Formula & Case & Functional & Remark & Result \\
\hline
amorphous mixed oxide of indium, gallium and zinc in the atomic proportions 2:1:1 & Ga atom (bonded to 4 O; 2.66 Å from the defect) at interstitial H (charge -1; as a hydroxyl; nearest metals Ga at 2.4 Å, Ga at 2.7 Å, In at 2.7 Å, Ga at 2.8 Å and Ga at 3.1 Å) & r²SCAN & not checked against measurements; a learned potential made the glass; the structure isn't a minimum in HSE06; it may ionize in a larger cell; metals trap two of the electrons, and in HSE06 such forms are almost never as stable as charge +1; without the cell's charged background, about 0.2 eV higher per unit of positive charge; with the core hole its sign may differ & initial-state Ga 1s binding-energy shift (relative to its element's mean in the defect-free film) -0.28 eV; initial-state Ga 1s binding-energy shift (relative to the same atom without the defect) -0.15 eV \\
gas-phase dissociation BMe2F → BMe2 + F & - & PBE0-D3(BJ)//ωB97X-D3(BJ) & not checked against measurements & bond dissociation energy at 0 K 7.11 eV \\
bare Ag(111) substrate & ordered monolayer of the thiol C18H38S (R-SH → RS* + ½ H2, R = octadecyl), molecules packed at 4.63 per nm², 1 to a cell & optB88-vdW on rev-vdW-DF2 geometries & not checked against measurements; without the metal adatoms that real thiolates bind & reaction energy per molecule (from the uncoated surface and the gas, negative if favourable) -2.80 eV \\
bilayer of α-In2Se3-type Ga2Se3 (fourfold side down) on α-In2Se3-type Ga2Se3 (fourfold side up) in AcBbA BaAcB stacking & bottom-up stacking notation, uppercase anions & optB86b-vdW & not checked against measurements; sensitive to the choice of valence shells & interlayer spacing between the facing atomic planes 3.249 Å \\
Si (elemental silicon) & complex formed by substitutional B and substitutional Zn, net magnetization 0 μB (q = -1), 1 μB (q = -2) & HISS & the pair isn't bound at some charges & mass-weighted displacement ΔQ between the charge states (-1/-2) 3.64 amu^½ Å; largest displacement of an atom between the charge states (-1/-2) 0.42 Å \\
fluorine interstitial defect in amorphous In-Ga-Zn oxide of metal composition In:Ga:Zn = 4:2:3 & Q = -1, fluoride ion, CN = 2, F–Zn/F–In distances 2.04/2.13 Å & r²SCAN & a learned potential made the glass & highest harmonic wavenumber of the defect's atoms, with the host held 426 cm-1; Bader charge of that F -0.80 e \\
wurtzite ZnO with a Mg cation site fraction of 50% and every dopant column along c fully occupied & Zn24Mg24O48 cell relaxed to zero stress, spatially uniform P reversal passing through the layered hexagonal configuration & LDA & the same calculation in r2SCAN+rVV10 missed its lab check; real films switch at far lower fields & intrinsic coercive field from the path's steepest slope (forward) 10.6 MV/cm; intrinsic coercive field from the path's steepest slope (backward) 10.6 MV/cm \\
gas-phase dissociative ionization e⁻ + CH2=CHCN → CHCHCN⁺ (rearranged) + H + 2 e⁻ & parent molecule: acrylonitrile & r2SCAN-D4//ωB97X-D3(BJ) & - & thermochemical threshold energy at 0 K 13.51 eV \\
Al(CH3)2Cl2* → Al(CH3)2Cl* + Cl* on the Al-terminated Al3Ti(110) surface & - & harmonic transition-state theory on RPBE//rev-vdW-DF2 & the saddle is mainly another motion than the bond's breaking & log10 of the forward rate constant in s⁻¹ (200 °C) 6.1; log10 of the forward rate constant in s⁻¹ (300 °C) 7.2; log10 of the forward rate constant in s⁻¹ (400 °C) 8.0 \\
a Ge dangling bond (backed by three Si) near the interface of SiO2 on relaxed Si0.75Ge0.25(001) & 0.5 Å into the Si0.75Ge0.25 from interface 2, total charge 0, reaction: Ge• + H2 → Ge-H + H & HSE06 & one path at one site in one model; the released atom ends up bonded, not free; this method missed its lab check & reverse barrier 0.95 eV \\
gas-phase dissociative ionization e⁻ + AlCl2(NHtBu) → AlCl(NHtBu)⁺ (rearranged) + Cl + 2 e⁻ & - & ωB97M-V//ωB97X-D3(BJ) & not checked against measurements & thermochemical threshold energy at 0 K 11.58 eV \\
near-interface Si dangling bond backed by three Si, HfO2 on Si(001) & 0.7 Å into the Si from interface 2, the lower (001) face of Si against HfO2, total charge +1, reaction: Si-H + H on an anion → bare Si + H2 & HSE06 + transition-state theory with a kT/h prefactor & one path at one site in one model; may include a change elsewhere in the stack; this method missed its lab check & log10 of the zero-point-corrected forward rate per second (at 125 °C) -9.9; log10 of the zero-point-corrected forward rate per second (at 400 °C) -0.4 \\
adsorbate-free W(110) & Ru atom (in C8H8O2Ru; bonded to 6 C, and to 2 W of the surface) of reacted tricarbonyl(1,3-cyclohexadiene)ruthenium (split into C8H8O2Ru (on W) and CO (on W)), at a coverage of 0.88/nm² & RPBE ΔSCF on r2SCAN+rVV10 geometries & its lab check passed, but had no case like this; its calibration, in a metal, may not carry over; other products may be lower; less sure for a transition metal in a compound & core-level Ru 3d5/2 binding energy (from the Fermi level, calibrated to one measured line) 280.11 eV \\
dissociative electron ionisation of an isolated TaH2F molecule giving neutral TaHF, H⁺ and 2 outgoing electrons & - & ωB97M-V//ωB97X-D3(BJ) & not checked against measurements; a ground state's spin is unsure & thermochemical threshold energy at 0 K 16.81 eV \\
Pt(acac)2/hydroxylated α-Al2O3(0001), bridging OH density 15.3 nm⁻² & 0.73 intact molecules per nm² & ωB97M-V//r2SCAN+rVV10 & not checked against measurements & adsorption energy (negative if bound) -1.72 eV \\
amorphous HfO2 on an amorphous InGa3Zn2O8 substrate & In atom (bonded to 6 O at 2.13 to 2.19 Å; 5.0 Å into the amorphous InGa3Zn2O8 from the interface) in a stack & HSE06 ΔSCF & atoms' shifts narrowly missed their lab check; one small model of the interface & core-level In 3d binding-energy shift (relative to the mean line inside the amorphous InGa3Zn2O8) -0.02 eV \\